DFT results

In3RuSc3Ge2 in No. 189
functional: r²SCAN
⟨q_Bader⟩(Sc): 1.53 e
⟨q_Bader⟩(Ru): -1.44 e
⟨q_Bader⟩(In): -0.01 e
⟨q_Bader⟩(Ge): -1.56 e

YNa2KBr6 in No. 146
functional: r2SCAN+rVV10
nearest-neighbour Y–Br distance: 2.80 Å
nearest-neighbour Na–Br distance: 2.87 Å
nearest-neighbour K–Br distance: 3.15 Å

Mg2P2Se6 in C2/m
functional: HSE
theoretical Eg^dir: 2.90 eV
bandgap calculated with spin–orbit coupling (SOC): 2.88 eV

V4SnGeC2 in P-6m2
functional: r²SCAN
plasma frequency: 3.86 eV
√⟨v_F²⟩: 3.55 ×10⁵ m/s
resistivity–mean free path product (ρλ): 12.8 ×10⁻¹⁶ Ω m²
lowest plasma frequency ωp: 2.47 eV
maximum plasma frequency: 4.40 eV
best-axis ρλ: 9.85 ×10⁻¹⁶ Ω m²

TaCr3Ag2S8 in No. 10
functional: HSE
theoretical bandgap energy: 1.38 eV

Ti5Zn4Al in P4/mmm
functional: r²SCAN
B0: 117 GPa

C6H16Cl2N12O in No. 36
functional: r2SCAN+rVV10
energy above the ground-state hull: 20 meV atom⁻¹
E_coh: 4.36 eV/atom
D_calc: 1.67 g/cm3

Ca2AsAt in R-3m
functional: r2SCAN+rVV10 shifted to the HSE06 gap
index of refraction at 589 nm for light polarized perpendicular to the c-axis: 2.87
index of refraction for c-polarized light (589 nm): 2.79

Cs2SrU3Se8 in R3m
functional: r2SCAN+rVV10
barycentre of the filled part of the Se 4p band referenced to the valence band edge Ev: -2.43 eV

Ca2SrBa6 in No. 69
functional: r²SCAN
formation enthalpy: 0.01 eV/atom

Pd8GeSb2 in C2/m
functional: r²SCAN
450 nm reflectance: 48 %
550 nm reflectance: 55 %
633 nm reflectance: 59 %
650 nm reflectance: 59 %

PuScCs2Br6 in No. 225
functional: r2SCAN+rVV10
size of the spin moment per scandium atom with spin-orbit interaction included: 0.66 Bohr magnetons
size of the spin moment per plutonium atom with spin-orbit interaction included: 5.25 Bohr magnetons
total spin mag. moment incl. SO coupling: 6.86 μB per formula unit